{"formula": "ordered In0.5Ga0.5S", "sg": "#186", "xc": "PET-MAD-S 1.6+D3(BJ) (machine-learned potential)", "formation energy [eV per atom]": -0.77}